Simulation summary

Zr4Rh7Sn6 in Im-3m; r²SCAN; states at Fermi level with spin-orbit coupling: 0.43 per eV per atom
CuGe2PtSr in I-4m2, No. 119; r²SCAN; interband ε2 (0.5 eV): 52; interband ε2 (0.75 eV): 22; interband ε2 (1 eV): 15; interband ε2 (1.25 eV): 10; interband ε2 (1.5 eV): 7.6; interband ε2 (2 eV): 8.6
AtCeO in P4/nmm, No. 129; r²SCAN+rVV10; energy of formation: -2.9 eV per atom
Al2InSb3 in Cc, No. 9; r²SCAN+rVV10 shifted to the HSE06 gap; refractive index at long wavelengths: 3.29; electronic permittivity: 10.8; refractive index at 589 nm: 4.06; birefringence at long wavelengths: 0.022; birefringence at 589 nm: 0.057; onset of direct absorption at 1 per μm: 1.77 eV
Co3FeS4 in P-43m, No. 215; r²SCAN; log moment slope with log volume: 0.62; hydrostatic bulk modulus: 44.3 GPa
chalcopyrite BeSiN2 in I-42d; r²SCAN; electron density of states mass: 0.39 m_e; effective density of conduction states at 300 K: 6.1e+18 per cm³; distance to the next conduction band: 0.00 eV; hole mass: 1.1 m_e; hole density of states mass: 4.7 m_e; effective density of valence states at 300 K: 2.5e+20 per cm³
FeGa6La2 in Fm-3m, No. 225; r²SCAN; volume: 20 Å³ per atom
Fe2S3Tl in P2_1/m, No. 11; r²SCAN; mean field temperature: 1920 K; Curie Weiss temperature: -1590 K; magnon bandwidth: 287 meV; fastest magnon speed: 97 km/s
Sn2TaSe6 in C2/m; r²SCAN+rVV10; elastic constant (C11): 45.1 GPa; elastic constant (C12): 17.2 GPa; elastic constant (C13): 33.4 GPa; elastic constant (C22): 113 GPa; elastic constant (C23): 15.2 GPa; elastic constant (C33): 58.2 GPa
Na8SSb2 in C2/m, No. 12; r²SCAN+rVV10; hole mass (along b): 0.29 m_e; hole mass (at 2° from c): 2.3 m_e; hole mass (at 2° from the normal to the bc plane): 6.1 m_e
Al3Cu2Hf2NiY in Amm2, No. 38; r²SCAN; electrons per atom (filled shells, Cu 3d): 9.6; band centre from the Fermi level (filled shells, Cu 3d): -3.53 eV; electrons per atom (filled shells, Al 3p): 2.5; band centre from the Fermi level (filled shells, Al 3p): -2.91 eV
orthorhombic Bi4CaO15Ti4; r²SCAN; field gradient Vzz (Ca): -1.38 ×10²¹ V/m²; field gradient's asymmetry (Ca): 0.63; quadrupole coupling size (Ca): 1.36 MHz; highest NQR line (Ca): 0.279 MHz